## gas-phase reaction C2H4 → CH2CH + H
ωB97M(2)//PBE0-D3(BJ) results
heat of reaction, ΔH, at 298 K: 464.5 kJ mol⁻¹

## gas-phase reaction SiBr2(CH3)2 → C2H6 + SiBr2
PBE0-D3(BJ) results
remark: not checked against measurements
heat of reaction, ΔH, at 298 K: 212.2 kJ mol⁻¹
entropy change of the reaction at 298 K and 1 bar: 151 J/(mol K)

## gas-phase reaction SiH3(NMe2) + NH3 → SiH2(NH2)(NMe2) + H2
CCSD(T)//PBE0-D3(BJ) results
ΔrH(298 K): -54.8 kJ mol⁻¹

## gas-phase reaction cyclo[C(CH2CH3)CH2CH2CHCHCH] → cyclo[C(CHCH3)CH2CHCHCHCH] + H2
r²SCAN-D4//PBE0-D3(BJ) results
remark: not checked against measurements
heat of reaction, ΔH, at 298 K: 97.7 kJ mol⁻¹

## gas-phase reaction Hf(NMe2)4 + NH3 → Hf(NH2)(NMe2)3 + HNMe2
ωB97M(2)//PBE0-D3(BJ) results
remark: not checked against measurements
ΔrH(298 K): 7.9 kJ mol⁻¹

## the gas-phase reaction MoCp(CO)2(NO) → MoCp(CO)(NO) + CO
ωB97M-V//PBE0-D3(BJ) results
remark: this method missed its lab check; a ground state's spin is unsure
heat of reaction, ΔH, at 298 K: 200.1 kJ mol⁻¹

## the gas-phase reaction Mg(acac)2 + H2O → Mg(OH)(acac) + Hacac, acac: acetylacetonato
PBE0-D3(BJ) results
remark: not checked against measurements
ΔrH(298 K): 138.4 kJ mol⁻¹
ΔrS(298 K, 1 bar): 65 J/(mol K)

## gas-phase reaction SiH3Cl → SiHCl + H2
r²SCAN-D4//PBE0-D3(BJ) results
ΔrH(298 K): 210.2 kJ mol⁻¹

## gas-phase reaction MoI3 → MoI2 + I
PBE0-D3(BJ) results
remark: not checked against measurements
heat of reaction, ΔH, at 298 K: 250.0 kJ mol⁻¹
entropy change of the reaction at 298 K and 1 bar: 137 J/(mol K)

## gas-phase reaction BH2OH → BH2O + H
CCSD(T)//PBE0-D3(BJ) results
remark: not checked against measurements; a large T1 diagnostic
heat of reaction, ΔH, at 298 K: 425.2 kJ mol⁻¹

## TiI4 + HCl → TiClI3 + HI (gas-phase protonolysis)
ωB97M-V//ωB97X-D3(BJ) results
remark: this method missed its lab check on transition metals' reaction enthalpies
reaction enthalpy ΔH_r (298 K): -14.0 kJ mol⁻¹
ΔG_rxn (100 °C, 1 bar): -21.2 kJ mol⁻¹
ΔG_rxn (200 °C, 1 bar): -23.5 kJ mol⁻¹
ΔG_rxn (300 °C, 1 bar): -25.8 kJ mol⁻¹
ΔG_rxn (400 °C, 1 bar): -28.2 kJ mol⁻¹

## protolytic cleavage of a ligand from WCl6 by CH3CH(CH3)OH yielding W(CH3CH(CH3)O)Cl5 and HCl in the gas phase
PBE0-D3(BJ)//ωB97X-D3(BJ) results
remark: the same calculation in ωB97M-V missed its lab check on transition metals' reaction enthalpies
reaction enthalpy ΔH_r (298 K): -62.9 kJ mol⁻¹